First-principles data

Co2 Pt1 Ti1 (P4_2/mmc), scandium atom occupying a titanium lattice site, 1/8 substitution
functional: r2SCAN
remark: doubtful: it includes the strain energy of another functional's geometry
substitution energy: 0.24 eV

Mg1 Ni1 Rh2 (I-4m2)
functional: PBEsol+DMFT
largest screened d-shell local moment in the paramagnetic phase: 0.154 Bohr magnetons
largest unscreened (instantaneous) d-shell local moment: 1.178 Bohr magnetons

Pt1 Sc6 Sn2 (P31m), neutral scandium monovacancy (14-fold site), 27-atom cell, μi = μi(pure element)
functional: r2SCAN+SOC
remark: doubtful: it includes the strain energy of another functional's geometry
formation enthalpy: 2.23 eV

ScHf5C6 (C2/m), (010) surface, 9.8 Å film
functional: optB88-vdW
mean density of states in a window of roughly ±0.2 eV centred on EF: 0.390 states/eV per atom

CaYAuAg (F-43m), (110) surface, 10.1 Å film
functional: HSE06
computed Eg: 0.00 eV

Ba3LaSn2O9 (P-3m1)
functional: r2SCAN+rVV10
mean density of states in a window of roughly ±0.4 eV centred on EF: 0.672 states/eV per atom

Ag1 Cl6 Cs2 Lu1 (Fm-3m), neutral cesium monovacancy, calculated in a cell of 40 atoms
functional: HSE06
computed widest band gap in the vicinity of the Fermi level: 5.076 eV
computed energy of the lowest unoccupied state relative to the highest occupied state: 0.000 eV
total spin moment per cell: 1 Bohr magnetons
largest local spin magnetic moment μ_spin: 0.097 Bohr magnetons

(110) Cu3 Pd1 Pt2 surface (P4/mmm), film thickness 7.7 Å
functional: LDA
remark: doubtful: it includes the strain energy of another functional's geometry
surface energy: 2.40 J/m²

TaNbAgS4 (P3m1), sheet, 2 layers
functional: HSE03+SOC
mean density of states in a window of roughly ±0.2 eV centred on EF: 0.326 states/eV per atom

(010) Ca1 Cl1 O2 Y1 surface (C2/m), film thickness 5.9 Å
functional: HISS
EA: 1.20 eV

Mo5 S7 Se1 Te2 (Cm), 2D sheet, layer number N = 1
functional: rev-vdW-DF2
remark: doubtful
ionization energy: 5.55 eV

Sr5AgZn4 (P4/mmm)
functional: optPBE-vdW
mean density of states in a window of roughly ±0.2 eV centred on EF: 0.704 states/eV per atom

Cd3 Mg1 S4 (P3m1), beryllium atom occupying a magnesium lattice site, 1/4 substitution
functional: SevenNet-0 (machine-learned potential)
substitution energy: 1.56 eV

LaNiBi (F-43m), (110) surface, 9.4 Å film
functional: PBEsol
computed minimum direct energy gap: 0.374 eV

C3 Ta5 V1 (P3m1), neutral tantalum monovacancy (site 1 of 5), calculated in a cell of 36 atoms
functional: HSE06
mean density of states in a window of roughly ±0.4 eV centred on EF: 0.287 states/eV per atom

Ta4C2N (R-3m), (11-20) surface, 4.7 Å film
functional: r2SCAN
surface energy: 3.17 J/m²

(010) Rh2 Y2 Zn1 surface (Immm), film thickness 11.6 Å
functional: PBEsol
E_vac − EF: 3.58 eV

(010) C1 Ge1 Si2 surface (Cm), film thickness 8.3 Å
functional: HSE06
remark: doubtful: this k-mesh is coarse for a metal
EA: 4.08 eV

Hf2 Se3 (P-31c)
functional: r2SCAN
lattice constant a: 6.475 Å
cell parameter along the c axis: 12.56 Å

Cd3 Mg1 S1 Se3 (Cm)
functional: PBEsol
bulk elastic modulus: 53 GPa

VNbO4 (Pbcn), (010) surface, 17.2 Å film
functional: PBEsol
mean density of states in a window of roughly ±0.2 eV centred on EF: 0.466 states/eV per atom
spin polarization around the Fermi energy: 96.66 %
largest local spin magnetic moment μ_spin: 1.378 Bohr magnetons

S3 Se1 Sn2 (Cm), 2D sheet, layer number N = 1
functional: r2SCAN+D3(BJ)
mean distance to the closest neighbouring atom: 2.592 Å
geometric thickness (center to center of the outermost atoms): 3.075 Å
lattice constant a: 3.700 Å
cell parameter along the b axis: 6.399 Å

cesium copper tribromide (CsCuBr3) (I4/mmm), (100) surface, film thickness 7.3 Å
functional: PET-OMat-S (machine-learned potential)
surface energy: 0.06 J/m²

Ag1 Hf1 Zr1 (I4mm), sodium atom occupying a zirconium lattice site, 1/9 substitution
functional: r2SCAN+rVV10+SOC
remark: doubtful: it includes the strain energy of another functional's geometry
substitution energy: 2.22 eV